Task: estimate the r2SCAN meta-GGA result for the (100) face of RhCaBN [P4/nmm] (top layer RhCaBN, then RhCaBN).
Answer: direction-averaged surface stress (tensile positive) 1.6 N/m

Task: estimate the r2SCAN meta-GGA result for the (0001) face of NiIr2F9 (nickel iridium fluoride) [P321] (top layer half a plane of F, then Ir, 3 F and Ni).
Answer: direction-averaged surface stress (tensile positive) 0.5 N/m

Task: estimate the r2SCAN+rVV10 result for the (110) face of HgCd2S3 (mercury cadmium sulfide) [Cmc21] (top layer HgCdS2, then Cd2S2).
Answer: direction-averaged surface stress (tensile positive) 0.2 N/m

Task: estimate the r2SCAN meta-GGA result for the (11-20) face of Hg2ZnS3 (mercury zinc sulfide) [P3m1] (top layer Hg2ZnS3, then Hg2ZnS3).
Answer: direction-averaged surface stress (tensile positive) 0.5 N/m